DFT results

* amorphous InGaZnO_x (In/Ga/Zn molar ratio 1/3/6), Zn atom (with a share of the trapped electrons; neighbours O at 2.03, 2.03 and 2.05 Å; nearest metal Zn at 2.49 Å; 2.82 Å from the defect) at an O vacancy holding one H (charge -1; as H on metal; the missing O was bonded to 1 In and 2 Zn; nearest metals Zn at 1.8 Å, In at 2.1 Å, Zn at 2.8 Å, Zn at 2.8 Å and Zn at 3.0 Å): LAK ΔSCF on r2SCAN geometries (remark: not checked against measurements; a learned potential made the glass; it may ionize in a larger cell; metals trap two of the electrons, and in HSE06 such forms are almost never as stable as charge +1; without the cell's charged background, about 0.2 eV higher per unit of positive charge) zinc 2p core-level binding energy minus its mean value in the film without defects -0.27 eV
* SiH2 adsorbed on bare α-Al2O3(0001), coverage 0.73 per nm², intact: r2SCAN+rVV10 (remark: at best metastable, as a reacted form is lower in r2SCAN+rVV10) adsorbate net charge from Bader analysis 0.12 e, shift in the local vacuum level above the surface upon adsorption 0.14 eV
* substrate-free ZrO<sub>2</sub> film 8 cation layers thick, cut parallel to the (-101) plane of the monoclinic P21/c crystal, each surface carrying 3 added HF per 35 Å²: r2SCAN+rVV10 (remark: not checked against measurements; sensitive to the arrangement of H) absolute vacuum-level difference between the two surfaces 0.00 eV, ionisation potential shift relative to the clean slab (measured from the bulk valence band maximum, averaged over the two faces) 1.30 eV
* amorphous SiO<sub>2</sub> with a surface OH density of 4.1 nm⁻², band of the torsion of OH bonded to Si (mixed with the motion of the slab's own bonds; skeletal bend at Si bonded to four O; the lower in wavenumber of 2 such; one mode per cell) at the reacting site after the step O-H* + Hf(NEtMe)4 → O-Hf(NEtMe)3* + HNEtMe, supercell cross-section 1.5 nm²: rev-vdW-DF2 (remark: such values missed their lab check in r2SCAN+rVV10; one small patch, and a learned potential made the glass; the product may have lower forms; less sure, as it couples to atoms that were held) wave number (harmonic) 788 cm^-1
* restructured pre-fluorinated rutile TiO<sub>2</sub>(110) carrying terminal and bridge-bonded F, following adsorption of 0.9 HF molecules per nm², reaction HF(g) → HF(surface, split or whole), 1.15 nm^2 surface supercell: HSE06//r2SCAN+rVV10 (remark: not checked against measurements; sensitive to the slab's thickness) avg. reaction energy, zero to current coverage -0.68 eV
* 2D SnS (monolayer, SnS prototype), -2% armchair strain, transverse lattice parameter fixed, optimized from a polar starting geometry: LDA (remark: not checked against measurements; it has no polar well) a<sub>armchair</sub> 3.947 Å, lattice constant along the zigzag direction 4.001 Å, vertical distance between the topmost and bottommost atoms 2.96 Å, polar cation displacement along the armchair direction -0.002 Å, armchair-direction 2D stress (positive in tension) -0.53 N/m, 2D membrane stress in the zigzag (ZZ) direction (+ tensile, − compressive) -0.19 N/m
* Y-doped m-Hf<sub>0.5</sub>Zr<sub>0.5</sub>O<sub>2</sub> (space group P21/c), 6.25 cat.% Y, with 1.56% compensating and 1.56% uncompensated vacancies on the O sites, relaxed lattice parameters and positions (zero stress), one Hf<sub>15</sub>Zr<sub>15</sub>Y<sub>2</sub>O<sub>62</sub> SQS, no configurational averaging: r2SCAN+rVV10 effective coordination of Y atoms 6.8, mean bond distance of Y to its bonded neighbours 2.268 Å, effective coordination of Hf atoms 6.5, mean bond distance of Hf to its bonded neighbours 2.121 Å, effective coordination of Zr atoms 6.6, mean bond distance of Zr to its bonded neighbours 2.139 Å
* the gas-phase silylation MoO2Cl2 + SiHCl3 → MoO2(SiCl3)Cl + HCl: transition-state theory with Eckart tunneling on ωB97M-V//ωB97X-D3(BJ) (remark: not checked against measurements) log₁₀[k<sub>∞</sub>(100 °C)/(cm³ molec⁻¹ s⁻¹)] -39.8, log₁₀[k<sub>∞</sub>(200 °C)/(cm³ molec⁻¹ s⁻¹)] -34.4, log₁₀[k<sub>∞</sub>(300 °C)/(cm³ molec⁻¹ s⁻¹)] -30.9, log₁₀[k<sub>∞</sub>(400 °C)/(cm³ molec⁻¹ s⁻¹)] -28.4
* the reaction CH2C(C)CH2* + O* → CH2C(C)CH* + OH* on Mo(111): harmonic transition-state theory on RPBE//rev-vdW-DF2 log10(k<sub>f</sub>/s⁻¹) at 200 °C, per site at unit coverages 5.4, log10(k<sub>f</sub>/s⁻¹) at 300 °C, per site at unit coverages 6.7, log10(k<sub>f</sub>/s⁻¹) at 400 °C, per site at unit coverages 7.6, 300 °C reverse rate constant per site at unit coverages, log10(k/s⁻¹) 7.0
* gas-phase dissociation InH3(NCMe)⁺ (in loosely held pieces) → InH3⁺ (as loosely held pieces) + MeCN, NCMe: acetonitrile: ωB97M-V//ωB97X-D3(BJ) (remark: not checked against measurements) energy of dissociation at 0 K 1.73 eV
* gaseous Pt(PMe3)3: PBE0-D3(BJ) dipole moment 0.22 D, HOMO energy level -4.67 eV, calculated HOMO-LUMO energy gap 4.17 eV, zero point energy 898.5 kJ/mol, S°_298 681 J/(mol K), harmonic ν̃ of the most intense IR band 948 cm^-1
* In3AlAs4 (P-43m), interstitial Mo, an ordered alloy, with the pure elements as reservoirs: rev-vdW-DF2 with HSE06 band edges (remark: a lower state may be missing; not checked against measurements) defect formation energy at mid-gap 3.50 eV, most stable charge state with the Fermi level at midgap 2 e